Computed values

compound, space group, functional, remark, "E_rel (reference: C2/m ordering, 67% unlike pairs) [meV per atom]"
HfZn3AlGa2 intermetallic, C2/c, hybrid DFT (HSE06), doubtful: it includes the strain energy of another functional's geometry, 1.307